First-principles data

formula & space group & system & theory & remark & result \\
\hline
gaseous Cr(CO)4(SMe2) & - & name: tetracarbonyl(dimethyl sulfide)chromium & binary-encounter-Bethe (BEB) theory on Hartree-Fock orbitals with an ωB97M-V threshold & not checked against measurements; its ionization threshold is unsure & electron-impact ionization rate coefficient (Maxwellian electrons, kT = 2 eV) 1e-15 m³/s; electron-impact ionization rate coefficient (Maxwellian electrons, kT = 3 eV) 5.5e-15 m³/s; electron-impact ionization rate coefficient (Maxwellian electrons, kT = 5 eV) 2.9e-14 m³/s; electron-impact ionization rate coefficient (Maxwellian electrons, kT = 10 eV) 1.4e-13 m³/s \\
α-cristobalite SiO2(101) with 4.9 single silanols per nm² & - & etch step (*O)3SiF + HCl(g) + NH3(g) → (*O)2SiClF + *OH + NH3(g) (HCl breaking the Si-O back bond, with NH3 as the proton's relay), 1.63 nm² cell & RPBE//r2SCAN+rVV10 & not checked against measurements; the product is barely a minimum & reaction energy (from the separated reactants to the adsorbed products, before desorption) 1.03 eV \\
cassiterite (stannic oxide) & - & silicon-on-oxygen substitution (Si$_{O}$) & r2SCAN meta-GGA & - & displacement of the Si atom from the lattice site (charge +6) 1.71 Å; distance from the Si atom to its nearest neighbour, O (charge +5) 1.72 Å; displacement of the Si atom from the lattice site (charge +5) 1.72 Å; displacement of the Si atom from the lattice site (charge +4) 1.74 Å \\
ZrSiO$_{4}$ (zirconium orthosilicate) & I4$_{1}$/amd & silicon-site vacancy (V$_{Si}$), spin magnetic moments of 1 and 0 μB in charge states -1 and -2, respectively, metastable in charge state -2 & DD-r2SCAN & one charge is never the lowest (negative U); such values missed their lab check & vertical emission energy if radiative (electron capture at charge -1) 1.38 eV; vertical photoionization energy (electron release from charge -2) 5.52 eV; vertical emission energy if radiative (hole capture at charge -2) 2.16 eV; vertical photoionization energy (hole release from charge -1) 6.30 eV \\
alpha-Al2O3 & R-3c & interstitial Rh, charge 0, spin 1/2, about C1 symmetry & DD-PBE0 on HSE06 geometries & - & net spin on all the Al atoms -0.03 electrons; net spin on all the O atoms 0.20 electrons; net spin on all the Rh atoms 0.82 electrons \\
diamond cubic silicon & Fd-3m & complex of bismuth on a lattice site and zinc on a lattice site (Bi$_{Si}$–Zn$_{Si}$), lowest-energy configuration for each charge state & HSE06 hybrid DFT & - & relaxation volume (charge -1, Fermi level at the valence band top) 16.5 Å³; relaxation volume (charge -1, Fermi level at the conduction band bottom) 19.4 Å³; slope of the formation energy with tensile biaxial strain in the (001) plane (charge -1, Fermi level at the valence band top) -127 meV/%; slope of the formation energy with tensile strain under uniaxial stress along [110] (charge -1, Fermi level at the valence band top, minimum over orientations) -65 meV/%; slope of the formation energy with tensile strain under uniaxial stress along [110] (charge -1, Fermi level at the valence band top, maximum over orientations) -54 meV/% \\
the reaction RhCp(CO)2(g) + 29/6 O3(g) → Rh(s) + 7 CO2(g) + 5/2 H2O(g) & - & - & r2SCAN+rVV10//rev-vdW-DF2 & this method missed its lab check, putting depositions too far uphill & electronic reaction energy -39.91 eV; reaction free energy with each gas at 1 bar (200 °C) -41.81 eV; reaction free energy with each gas at 1 bar (300 °C) -42.27 eV; reaction free energy with each gas at 1 bar (400 °C) -42.71 eV \\
gas-phase dissociation Rh(iPr-amd)(C2H4) → Rh(iPr-amd) + C2H4 & - & iPr-amd: N,N'-diisopropylacetamidinato & B2GP-PLYP-D3(BJ)//ωB97X-D3(BJ) & not checked against measurements; a ground state's spin is unsure & bond dissociation energy at 0 K 2.17 eV \\
a-In-Zn-O (cation ratio In:Zn = 5:1) & - & O atom (neighbours Zn at 2.00 Å (which has 4 O), In at 2.14 Å (5 O), In at 2.19 Å (5 O), In at 2.23 Å (7 O)), non-defective cell, melt-quench realization 3 & HSE06 ΔSCF on r2SCAN geometries & not checked against measurements; a learned potential made the glass & core-level O 1s binding-energy shift (relative to its element's mean in the defect-free film) -0.11 eV \\
amorphous In-Ga-Zn-O (In:Ga:Zn = 3:2:1) & - & O atom (neighbours Ga at 1.85 Å (which has 4 O), Ga at 1.88 Å (4 O), In at 2.20 Å (5 O)), pristine structure from quench run 6, 1 eV line broadening, absolute energy scale set by the measured peak of ZnO & r2SCAN with half a core hole & not checked against measurements; a learned potential made the glass & peak cross-section of the O K-edge absorption (1st of 2 peaks) 1.23 Mb; peak cross-section of the O K-edge absorption (2nd of 2 peaks) 0.49 Mb \\
amorphous In-Ga-Zn oxide (In:Ga:Zn = 2:1:1) & - & O atom (bonded to 2 In, 1 Ga and 1 Zn; 3.74 Å from the defect) at interstitial H (charge -1; as a hydroxyl; nearest metals Ga at 2.4 Å, In at 2.5 Å, Ga at 2.7 Å, Zn at 2.7 Å and In at 2.7 Å) & r2SCAN meta-GGA & such values missed their lab check; a learned potential made the glass; metals trap two of the electrons, and in HSE06 such forms are almost never as stable as charge +1; includes a lasting rearrangement of the glass; the sign means little, as η is near 1 & quadrupole coupling C_Q of ¹⁷O -2.72 MHz; field-gradient asymmetry η 0.93 \\
freestanding Hf$_{0.5}$Zr$_{0.5}$O$_{2}$ membrane with (110) faces and 6 cation layers, derived from the tetragonal P42/nmc polymorph & - & 2 NH-for-O substitution(s) per 26 Å² surface cell on each side, layer-by-layer Hf/Zr ordering, indices of the 3.6 × 3.6 × 5.2 Å bulk cell & r2SCAN+rVV10 & not checked against measurements; the bare film is only metastable; it may have no barrier to the lower form; sensitive to the arrangement of H; only metastable & change in ionisation energy from the bare film (from the bulk band edge, mean of both faces) -2.09 eV \\
CoSi$_{2}$ (cobalt disilicide) & Fm-3m & Zn randomly substituted for Co, c = 2.9/100 per lattice site, or 9% relative to Co sites only & DFT (PBEsol) & - & density 5.04 g/cm³; volume change from the perfect crystal with as many sites (uncertain by 0.5 points or more) 1.6 % \\
4H-silicon carbide & - & complex of a phosphorus-on-silicon substitution and a fluorine interstitial (P$_{Si}$–F$_{i}$), 4H, q = 0, Cs symmetry & r2SCAN meta-GGA & further local modes may be missing & mean distance from P to 4 C neighbours (for the defect's P) 1.835 Å; mean distance from F to 3 Si neighbours (for the defect's F) 1.871 Å; net spin moment 0 μB \\
amorphous In-Ga-Zn-O (In:Ga:Zn = 2:1:3) & - & O atom (neighbours Zn at 1.96 Å (which has 3 O), Zn at 2.01 Å (4 O), In at 2.21 Å (5 O), In at 2.23 Å (5 O); 3.14 Å from the defect) at an O vacancy with one H 3.5 Å away (charge 0; as H on metal; the missing O was bonded to 1 Ga and 3 Zn; the metals nearest to the vacant site are Zn at 1.6 Å, Zn at 2.0 Å, Zn at 2.0 Å, Zn at 2.2 Å and Zn at 3.2 Å) & HSE06 on r2SCAN geometries & not checked against measurements; a learned potential made the glass; this form is never the stable one in HSE06 & isotropic ¹⁷O hyperfine coupling -47.1 MHz; principal ¹⁷O hyperfine value (smallest in size) -37.6 MHz; principal ¹⁷O hyperfine value (middle in size) -37.6 MHz; principal ¹⁷O hyperfine value (largest in size) -66.0 MHz \\
reaction Ir(C2H4)2(acac)* → Ir(C2H4)2* + acac* on Ir(111) precovered with 15.5 Zn per nm² & - & 1.61 nm² cell, acac: acetylacetonate & rev-vdW-DF2 & this method missed its lab check on clean surfaces' barriers; the barrier may be far too high, as the path may not begin at the reactant's lowest pose; the saddle is mainly another motion than the bond's breaking & activation barrier from the adsorbed reactant 0.64 eV; energy of the transition state relative to the gas-phase reactant -0.19 eV \\
the reaction CH2NH* → CH2* + NH* on Si-terminated HfSi(210) (axes b < c < a) & - & - & optB88-vdW//rev-vdW-DF2 & the same calculation in rev-vdW-DF2 missed its lab check & activation barrier from the adsorbed reactant 1.23 eV; energy of the transition state relative to the gas-phase reactant -0.63 eV \\
oxygen interstitial near the heterointerface of an amorphous Al$_{2}$O$_{3}$ film on amorphous SiO$_{2}$ & - & d = 5.5 Å from interface 2 into a-Al$_{2}$O$_{3}$, bonding: 1 O (q = +2), 2 Al (q = -2) & HISS & one site in one model; a metastable level in HSE06; includes a wider rearrangement of the stack; the defect moves or rebonds away from this site; not converged with the cell's size; its depth differs with its charge; the same calculation in HSE06 missed its lab check & transition level above valence band of amorphous Al2O3 (0/-1) 3.46 eV \\
Cu$_{3}$Al & Pmmn & freestanding 1.16-nm-thick (010)-oriented thin film, 9 atomic planes, both surfaces terminated by mixed Al-Cu layers, b longer than a, at 300 K, conduction along [100] & r2SCAN meta-GGA & not checked against measurements & ballistic conductance per width (Fermi level shifted by -0.2 eV) 14.5 G₀/nm; ballistic conductance per width (Fermi level shifted by -0.1 eV) 14.2 G₀/nm; ballistic conductance per width (Fermi level shifted by +0.1 eV) 13.2 G₀/nm; ballistic conductance per width (Fermi level shifted by +0.2 eV) 13.1 G₀/nm \\
H$_{2}$O on Ru(0001) with 1.9 chd nm⁻² preadsorbed & - & 1.59 nm² cell, chd: 1,3-cyclohexadiene & r2SCAN+rVV10//rev-vdW-DF2 & the same calculation in rev-vdW-DF2 missed its lab check on clean surfaces; the clean surface's cell may differ in width & change in adsorption energy from the clean surface (positive if weaker) 0.10 eV \\
a Ga vacancy near the interface of pseudomorphic Al0.25Ga0.75N on GaN(0001) & - & 1.6 Å into the Al0.25Ga0.75N from interface 1, the Ga face, (0001), of GaN against Al0.25Ga0.75N, at a site bonded to 4 N & TASK & one site in one model; shallow levels aren't counted; the defect moves or rebonds away from this site & stable charge with the Fermi level at the VBM of GaN 3 e; stable charge with the Fermi level at the CBM of GaN -3 e \\
amorphous In-Ga-Zn oxide (In:Ga:Zn = 2:3:1) & - & O atom (neighbours Ga at 1.84 Å (which has 5 O), Ga at 1.87 Å (4 O)), defect-free, quenched sample 5, 1 eV broadening, energy scale calibrated to ZnO's measured peak & r2SCAN with half a core hole & such values missed their lab check; a learned potential made the glass & onset of the O K-edge absorption (where the cross-section reaches 0.25 Mb) 532.06 eV; centroid of the O K-edge absorption (over 528 to 548 eV) 538.60 eV; peak energy of the O K-edge absorption (1st of 3 peaks) 534.8 eV; peak energy of the O K-edge absorption (2nd of 3 peaks) 541.9 eV; peak energy of the O K-edge absorption (3rd of 3 peaks) 544.3 eV \\
SiF$_{3}$–NHCH$_{3}$ in aqueous solution & - & bond at the dash intact, prior to any attack & B3LYP-D4/C-PCM & - & Si-N distance (bond to the leaving group) 1.656 Å \\
C-type yttria & - & complex of a zirconium-on-yttrium substitution and an oxygen self-interstitial (Zr$_{Y}$–O$_{i}$), charge 0, spin 1/2, on the Y site with 6 O at a mean 2.28 Å, about C1 symmetry, nucleus: Y with 7 O at 2.24 to 2.48 Å, 2.3 Å from the atom with the most spin & HSE06 hybrid DFT & this charge is never the stable one; the isotropic part lacks core polarization & isotropic ⁸⁹Y hyperfine coupling a 7.80 MHz; axial ⁸⁹Y hyperfine coupling b (A∥ = a + 2b) -0.68 MHz \\
the reactant complex of the gas-phase protolysis ScBr3 + CH3C(O)OH → Sc(CH3C(O)O)Br2 + HBr & - & singlet & r2SCAN-D4//ωB97X-D3(BJ) & not checked against measurements & enthalpy at 298 K relative to the separated reactants -168.0 kJ/mol \\
a-In-Ga-O (cation ratio In:Ga = 2:1) & - & O atom (of a hydroxyl; neighbours Ga at 1.98 Å (which has 5 O), Ga at 2.10 Å (5 O), In at 2.14 Å (6 O); H at 1.005 Å; 1.01 Å from the defect) at interstitial H (charge +1; as a hydroxyl; nearest metals Ga at 2.5 Å, Ga at 2.6 Å, In at 2.7 Å, In at 2.8 Å and In at 2.9 Å) & LAK with a full core hole on r2SCAN geometries & such values missed their lab check; a learned potential made the glass & shift of the onset of the O K-edge absorption (relative to the same atom without the defect) 2.02 eV; shift of the centroid of the O K-edge absorption (relative to the same atom without the defect) 1.31 eV \\
unsupported (011) nanosheet comprising 10 cationic layers of orthorhombic Pca21-ZrO$_{2}$ & - & polar along c, both faces bare & r2SCAN+rVV10 & not checked against measurements; it may have no barrier to the lower form; only metastable & polar displacement in the film's middle as a share of the bulk's (along the bulk's direction) 63 %; polar displacement of the cations relative to the anions in the film's middle (in-plane magnitude) 0.193 Å; polar displacement of the cations relative to the anions in the film's middle (toward the positive face) 0.066 Å \\
gaseous Mn(OH)(Me-amd) & - & name: (N,N'-dimethylacetamidinato)(hydroxo)manganese & binary-encounter-Bethe (BEB) theory on G0W0 levels//ωB97X-D3(BJ) & not checked against measurements & total electron-impact ionization cross section at 50 eV 20.0 Å²; total electron-impact ionization cross section at 70 eV 21.5 Å²; total electron-impact ionization cross section at 100 eV 21.4 Å²; total electron-impact ionization cross section at 200 eV 17.6 Å²; total electron-impact ionization cross section at 500 eV 10.7 Å²; total electron-impact ionization cross section at 1000 eV 6.62 Å² \\
amorphous In-Ga-Zn-O (In:Ga:Zn = 1:3:6) & - & O atom (bonded to 2 Ga and 1 Zn; 2.68 Å from the defect) at an O vacancy holding one H (charge +1; as H on metal; the missing O was bonded to 1 Ga and 3 Zn; nearest metals Zn at 1.6 Å, Ga at 2.3 Å, Zn at 2.5 Å, Ga at 3.0 Å and Zn at 3.2 Å) & r2SCAN meta-GGA & not checked against measurements; a learned potential made the glass; without the cell's charged background, about 0.2 eV higher per unit of positive charge; with the core hole its sign may differ & initial-state O 1s binding-energy shift (relative to its element's mean in the defect-free film) 0.50 eV; initial-state O 1s binding-energy shift (relative to the same atom without the defect) -0.04 eV \\
β-Si3N4(0001) with 6.0 Cl and 6.0 NH per nm² & - & etch step (*N)2(*NH)SiCl + HF(g) + H2O(g) → (*N)2SiClF + *NH2 + H2O(g) (HF breaking the Si-N back bond (to *NH), with H2O as the proton's relay), 1.50 nm² cell & transition-state theory on HSE06-D3(BJ)//r2SCAN+rVV10 with a ωB97M-V cluster correction & r2SCAN+rVV10 missed its lab check on barriers; a lower path may exist; the path runs on past a lower adduct & log10 of the rate constant of crossing the barrier in s⁻¹ (from the adsorbed state, 25 °C) -30.0; log10 of the rate constant of crossing the barrier in s⁻¹ (from the adsorbed state, 250 °C) -13.3; log10 of the rate constant of crossing the barrier in s⁻¹ (from the adsorbed state, 600 °C) -4.6 \\
second TS in the cleavage of the Si-N bond of Si(OH)F$_{2}$-NHSiH$_{3}$ by H$_{3}$PO$_{4}$ with H$_{3}$O⁺ in water (cluster model of Si₃N₄) & - & 3 further explicit waters, etchant at 1 mol/L, its parts already together, associative path; at this point: H transfer & B3LYP-D4/C-PCM & - & Si-N distance (bond to the leaving group) 1.779 Å; magnitude of the imaginary frequency 596 cm-1 \\
the reaction Al(C2H5)2* + RuF5* → Al(C2H5)2F* + RuF4* on Al/Ru-terminated RuAl(110) & - & - & optB88-vdW//rev-vdW-DF2 & the same calculation in rev-vdW-DF2 missed its lab check; a lower minimum lies just before the saddle; no saddle was found on the path; further bonds break past the saddle; the top lies below the separated reactants or products & energy of the proposed path's top above the separately adsorbed reactants -0.30 eV \\